* solid Pt(C10H5F7NO)2 (C10H5F7NO has SMILES [O-]C(=Cc1ccccn1)C(F)(F)C(F)(F)C(F)(F)F), molecular crystal, space group P21/c, 2 formula units per primitive cell, hypothetical packing copied from the Pd analogue: r²SCAN-D4//rev-vdW-DF2 (remark: the same calculation in rev-vdW-DF2 missed its lab check on differences between like compounds) enthalpy of sublimation at 298 K 153.4 kJ mol⁻¹